Computed values

transition-state theory on HSE06-D3(BJ)//r2SCAN+rVV10 run on hydrogen-terminated silicon (110) surface with one H atom on each topmost Si, tricarbonyl(2,3-dimethylbutadiene)ruthenium adsorbed, 1.25 nm² of surface per supercell (remark: not checked against measurements) finished: log10 of the rate constant of molecular desorption in s⁻¹ (150 °C) = 12.5
rev-vdW-DF2//r2SCAN+rVV10 run on amorphous Al2O3 with 7.2 OH/nm², reaction O-H* + Hf(OiPr)4 → O-Hf(OiPr)3* + iPrOH (Hf(OiPr)4 = tetraisopropoxohafnium), 2.22 nm² of surface per supercell (remark: r2SCAN+rVV10 missed its lab check on barriers; a lower path may exist; includes a surface proton's move; one patch of a glass that a learned potential made; the slab has a lower form) finished: activation barrier (from the adsorbed state) = 0.30 eV
r2SCAN+rVV10 run on pristine Mo(110), reaction HfCp2Me2 → Hf(C5H5)2Me* + Me* (HfCp2Me2 = bis(cyclopentadienyl)dimethylhafnium), 1.12 nm² of surface per supercell (remark: other bonds change too) finished: Hf-C distance at the transition state (a bond that the reaction breaks) = 2.72 Å, lower bound on the transition state's imaginary frequency = 43 cm-1
transition-state theory on rev-vdW-DF2//r2SCAN+rVV10 run on pristine Ru(0001), reaction HfCp(NMe2)3 → Hf(C5H5)(NMe2)2* + NMe2* (HfCp(NMe2)3 = (cyclopentadienyl)tris(dimethylamido)hafnium) at a full inhibitor layer of octylphosphonic acid (bound by OctPO3H2 → PC8H18O3* + ½ H2; 5.7 per nm²), less one molecule per cell,, lateral cell area 1.57 nm², under 10 Pa of gas (remark: not checked against measurements; a surface atom is drawn up, over an unknown barrier; from a constrained structure, not a true saddle; the final products' energy is unknown; the reference layer relaxed to a lower form; with estimated vibrations) finished: log10 of the net rate per site in s⁻¹, ignoring competing reactions (150 °C) = -95.8, log10 of the net rate per site in s⁻¹, ignoring competing reactions (250 °C) = -78.8, log10 of the net rate per site in s⁻¹, ignoring competing reactions (350 °C) = -67.2
transition-state theory on optB88-vdW//r2SCAN+rVV10 run on amorphous WO3 with 4.1 OH per nm² (a model of tungsten's native oxide), carrying the product of O-H* + Ru(acac)2(CO)2 → O-Ru(acac)(CO)2* + Hacac, H2 adsorbed, 1.46 nm² cell, gas at 10 Pa (remark: not checked against measurements; one patch of a glass that a learned potential made; the precursor's own reaction is doubtful) finished: log10 of the equilibrium fractional coverage by the intact molecule, ignoring reactions (250 °C) = -8.2
transition-state theory on HSE06-D3(BJ)//r2SCAN+rVV10 run on amorphous HfO2 with 6.7 OH/nm², reaction O-H* + HfCl4 → O-HfCl3* + HCl at a full inhibitor layer of butyltrihydroxysilane (bound by Si(nBu)(OH)3 + OH* → SiC4H11O3* + H2O; 4.2 per nm²), lateral cell area 1.19 nm², under 10 Pa of gas (remark: not checked against measurements; an unconfirmed saddle; one patch of a glass that a learned potential made; other bonds change too; the reference layer relaxed to a lower form; with estimated vibrations) finished: log10 of the net rate per site in s⁻¹, ignoring competing reactions (150 °C) = -5.7, log10 of the net rate per site in s⁻¹, ignoring competing reactions (250 °C) = -4.8, log10 of the net rate per site in s⁻¹, ignoring competing reactions (350 °C) = -4.2
transition-state theory on optB88-vdW//r2SCAN+rVV10 run on pristine Cu(111), reaction HfCl4 → HfCl3* + Cl* at a full inhibitor layer of ethanol (bound by EtOH → C2H5O* + ½ H2; 4.7 per nm²), lateral cell area 1.48 nm², under 10 Pa of gas (remark: not checked against measurements; an inhibitor lifts off the surface, over an unknown barrier; from a constrained structure, not a true saddle; includes a rearrangement of the surface; the inhibitors move aside, over an unknown barrier; the top may be a constrained point on the way into the layer; with estimated vibrations) finished: Arrhenius activation energy of the reaction from the adsorbed state (250 °C) = 0.46 eV, log10 of the rate constant of the reaction from the adsorbed state in s⁻¹ (250 °C) = 8.6, log10 of the reverse rate constant in s⁻¹ (250 °C) = -11.9, log10 of the reaction probability per collision (250 °C) = -4.3
r2SCAN+rVV10 run on clean TiN(100), MoCl5 adsorbed on a full inhibitor layer of benzaldehyde (bound by benzaldehyde → benzaldehyde*; 2.2 per nm²), less one molecule per cell,, 1.78 nm² of surface per supercell (remark: the inhibitors move aside, over an unknown barrier) finished: shortest distance from the molecule's Cl to the surface's Ti = 2.42 Å, height of the precursor's Mo above the undisturbed layer's top heavy atom = -1.5 Å, net Bader charge of the adsorbed molecule = -1.52 e
transition-state theory on ωB97M-V//r2SCAN+rVV10 run on OH-terminated a-TiO2 (4.1 groups/nm²) following O–H* + Mo[NC(CH3)3]2[N(CH3)2]2(g) → O–Mo[NC(CH3)3]2[N(CH3)2]* + HN(CH3)2(g), H2 adsorbed, 1.46 nm² of surface per supercell (remark: not checked against measurements; one patch of a glass that a learned potential made; the precursor's own reaction is doubtful) finished: log10 of the rate constant of molecular desorption in s⁻¹ (150 °C) = 12.7, log10 of the rate constant of molecular desorption in s⁻¹ (250 °C) = 13.0
transition-state theory on optB88-vdW//r2SCAN+rVV10 run on a-Si3N4 with 4.3 NH2/nm² and 4.3 NH/nm², MoCl5 adsorbed on a full inhibitor layer of phenol (bound by phenol → C6H5O* + H*; 1.7 per nm²), 1.16 nm² of surface per supercell (remark: not checked against measurements; one patch of a glass that a learned potential made; the slab has a lower form; with estimated vibrations) finished: Arrhenius activation energy of molecular desorption (400 °C) = 1.68 eV, log10 of the rate constant of molecular desorption in s⁻¹ (250 °C) = 3.0, log10 of the rate constant of molecular desorption in s⁻¹ (400 °C) = 6.7, log10 of the rate constant of molecular desorption in s⁻¹ (550 °C) = 8.9
optB88-vdW//r2SCAN+rVV10 run on W(110), with half a layer of O in threefold hollows (2×1), MoCl5 adsorbed, 1.13 nm² cell (remark: not checked against measurements) finished: molecular adsorption energy (negative if bound) = -1.98 eV
transition-state theory on HSE06-D3(BJ)//r2SCAN+rVV10 run on amorphous MoO3 with 4.1 OH per nm² (a model of molybdenum's native oxide), reaction MoCl5 → MoCl4* + Cl* at a full inhibitor layer of acetic acid (bound by AcOH + OH* → C2H3O2* + H2O; 4.1 per nm²), 1.46 nm² cell, gas at 10 Pa (remark: not checked against measurements; a product has no bond to the surface, and might desorb; a structure isn't fully relaxed; from a constrained structure, not a true saddle; its electronic state is in doubt; may be too low, as electrons probably enter the slab's coarsely sampled conduction band; one patch of a glass that a learned potential made; the reference layer relaxed to a lower form; the top may be a constrained point on the way into the layer; with estimated vibrations) finished: log10 of the reverse rate constant in s⁻¹ (400 °C) = 7.0
r2SCAN+rVV10 run on bare cubic TaN(100), distorted, reaction Hacac → C5H8O2* (in which its C bonds to the surface's N; Hacac = acetylacetone (enol)), 1.54 nm² of surface per supercell (remark: not checked against measurements; a structure isn't fully relaxed; the ideal slab's distortion is peculiar to this cell) finished: reaction energy (from the separated reactants to the adsorbed products) = -2.39 eV
HSE06-D3(BJ)//r2SCAN+rVV10 run on amorphous SiO2 with 4.1 OH/nm², GaCl3 adsorbed on a full inhibitor layer of (dimethylamino)trimethylsilane (bound by SiMe3(NMe2) + H* → SiC3H9* + C2H7N; 2.8 per nm²), less one molecule per cell,, 1.45 nm² of surface per supercell (remark: not checked against measurements; one patch of a glass that a learned potential made; the slab has a lower form) finished: molecular adsorption energy (negative if bound) = -1.11 eV
transition-state theory on rev-vdW-DF2//r2SCAN+rVV10 run on pristine Co(0001), reaction Ru(EtCp)(dmpd) → Ru(EtCp)* + dmpd* (Ru(EtCp)(dmpd) = (2,4-dimethylpentadienyl)(ethylcyclopentadienyl)ruthenium), lateral cell area 0.84 nm², under 10 Pa of gas (remark: this method missed its lab check on sticking probabilities; a lower, reacted state exists; crowded by its periodic images; with estimated vibrations) finished: log10 of the rate constant of the reaction from the adsorbed state in s⁻¹ (250 °C) = 7.3
HSE06-D3(BJ)//r2SCAN+rVV10 run on wurtzite CoO(0001) with 5.7 bridging OH per nm² (a model of cobalt's native oxide), carrying the product of MoOF4 → MoOF3* + F*, reaction MoOF3* + H2 → MoHOF2* + HF, 1.40 nm² of surface per supercell (remark: not checked against measurements; the precursor's own reaction is doubtful) finished: reaction energy (from the separated reactants to the separated products, with the surface annealed) = 0.86 eV
transition-state theory on r2SCAN+rVV10 run on amorphous InGaZnO4 with 6.9 OH/nm², reaction O-H* + Ru(PhEt)(Et-chd) → O-Ru(PhEt)(Et-chd·H)* (Ru(PhEt)(Et-chd) = (1-ethyl-1,4-cyclohexadiene)(ethylbenzene)ruthenium), lateral cell area 1.16 nm², under 10 Pa of gas (remark: this method missed its lab check on sticking probabilities; a lower path may exist; crowded by its periodic images; one patch of a glass that a learned potential made; the slab has a lower form) finished: Arrhenius activation energy of the reaction from the adsorbed state (250 °C) = 1.11 eV, log10 of the prefactor of the reaction from the adsorbed state in s⁻¹ (250 °C) = 11.9, log10 of the rate constant of the reaction from the adsorbed state in s⁻¹ (250 °C) = 1.3, log10 of the reverse rate constant in s⁻¹ (250 °C) = 4.9, log10 of the forward rate per site in s⁻¹, ignoring the reverse reaction (250 °C) = -2.1
HSE06-D3(BJ)//r2SCAN+rVV10 run on a-Si2N2O with NH2, OH and NH surface densities of 1.7, 3.4 and 3.4 nm⁻², reaction O-H* + Hf(OtBu)4 → O-Hf(OtBu)3* + tBuOH (Hf(OtBu)4 = tetrakis(tert-butoxo)hafnium), 1.18 nm² of surface per supercell (remark: not checked against measurements; its edge-sharing tetrahedra may be unusually reactive; one patch of a glass that a learned potential made; the slab has a lower form) finished: reaction energy (from the separated reactants to the adsorbed products) = -1.26 eV, reaction energy (from the separated reactants to the separated products) = -1.12 eV, reaction energy (from the separated reactants to the separated products, with the surface annealed) = -1.22 eV, desorption energy of the gaseous product = 0.14 eV
optB88-vdW//r2SCAN+rVV10 run on pristine Rh(111), reaction MoO2Cl2 → MoOCl2* + O* at a full inhibitor layer of aniline (bound by aniline → C6H6N* + ½ H2; 3.0 per nm²), 0.99 nm² of surface per supercell (remark: not checked against measurements; its electronic state is in doubt; r2SCAN+rVV10's magnetism here may be an artefact) finished: reaction energy (from the separated reactants to the adsorbed products) = -0.21 eV
transition-state theory on r2SCAN+rVV10 (no better than guessing on published processes) run on bare Mo(110) versus bare amorphous Al2O3, initial uptake of bis(ethylbenzene)molybdenum with no inhibitor, precursor at 10 Pa (remark: this method missed its lab check on sticking probabilities; first steps on ideal surfaces, not a film's selectivity; one patch of a glass that a learned potential made; this approach missed its lab check on selectivity; uptake on Mo(110) may be too high; uptake on bare Al2O3 is rough) finished: log10 of the uptake rate on Mo(110) over that on bare Al2O3 (350 °C) = 6.3